Q: What does PBEsol give for interstitial H at the Σ9 (221)[1-10] symmetric tilt grain boundary in diamond-cubic Si (in charge state -1, with 1.33 nm² of boundary area per solute atom) (remark: not checked against measurements; no finite-size charge correction; its zero is rough, as the thin grains aren't like the bulk)?
A: The energy change on moving the solute from an interstitial site in bulk Si to the most stable segregation site is -0.14 eV.